Computed values

1. MoO<sub>2</sub>Br<sub>2</sub>(ads) → MoO<sub>2</sub>Br(ads) + Br(ads) on Mo(321) at a B precoverage of 16.2 nm⁻², 1.11 nm² cell: optB88-vdW//rev-vdW-DF2 (remark: the same calculation in rev-vdW-DF2 missed its lab check on clean surfaces' barriers; the search may have missed a lower arrangement of the layer; the clean surface's value is doubtful) change in transition-state energy from the clean surface, with both energies relative to the gas 3.12 eV